Simulation summary

Formula & Space group & Case & Theory & Result \\
\hline
Au$_{2}$BaSiSe$_{4}$ & I222, #23 & - & HSE06 with spin-orbit coupling where it matters, at 300 K & hole density-of-states effective mass (HSE06) 0.50 m₀ \\
Co$_{3}$LaO$_{6}$ & Cmcm, #63 & temperature: 300 & r2SCAN & κ$_{L}$ along the highest-κ direction at 300 K (r2SCAN, BTE) 49.61 W/m·K; isotropic average of the lattice thermal conductivity tensor at 300 K without isotopic disorder (phonon Boltzmann equation, r2SCAN meta-GGA) 34.72 W/m·K; 4-phonon to total scattering rate ratio for heat-carrying modes (phonon BTE, r2SCAN, 300 K) 2.5 %; cutoff MFP giving half of the total lattice thermal conductivity at 300 K by the BTE with the r2SCAN meta-GGA 41.9 nm; BTE-calculated LTC along the a axis at 300 K using r2SCAN 41.02 W/m·K; κ$_{lat}$,b (300 K, BTE, r2SCAN) 49.61 W/m·K \\
Cu$_{2}$AgNaO$_{4}$ & C2/m, #12 & temperature: 300 & Boltzmann equation in r2SCAN+U & κ$_{l}$,avg (300 K, phonon BTE, r2SCAN+U) 10.81 W/m·K; smallest principal value of the r2SCAN+U lattice thermal conductivity tensor at 300 K 2.18 W/m·K; κ$_{L}$,max/κ$_{L}$,min (r2SCAN+U, 300 K) 12.4; mean fractional phonon linewidth ⟨Γ/ω⟩ at T = 300 K from r²SCAN+U 2.2 %; off-diagonal share of the phonon thermal conductivity at 300 K in an r2SCAN+U BTE calculation 2.41 % \\
KSc2Te4 & R-3m & (0001) surface & r2SCAN & work function Φ 2.77 eV \\